First-principles data

crystal	case	method	minimum optical phonon frequency ω<sub>min</sub> at the Γ point (imaginary modes negative) [cm^-1]
anti-NiAs-type niobium nitride	biaxially strained by +0.8% in the (0001) plane	MACE-MPA-0 (machine-learned potential)	186.9